PtAl2 [Fm-3m], added Cl atom, having taken the site of one Pt, which it pushed off / r2SCAN / relaxation volume (192-site supercell): 19.1 Å³ / distance from the defect atom to the nearest Al atom: 2.59 Å / Bader charge of the Cl defect atom: -1.08 e